r2SCAN on HSE06 geometries run on wurtzite GaN [#186], Zn_Ga–Fᵢ pair, charge -1, spin 1/2, about Cs symmetry, nucleus: Ga with 4 N at 1.94 to 1.95 Å, 4.14 Å from the atom with the most spin, mean of 2 alike finished: ⁶⁹Ga quadrupole coupling constant = 1.72 MHz, Voronoi spin population of the atom = 0.002 electrons